Simulation summary

* wurtzite Al0.75Sc0.25N alloyed with Ca and Hf at 2.08% and 2.08% of the cation sites, respectively, stress-free, one quasi-random Al34Sc12HfCaN48 cell: LDA (remark: not checked against measurements) lattice constant a 3.225 Å, lattice constant c 4.959 Å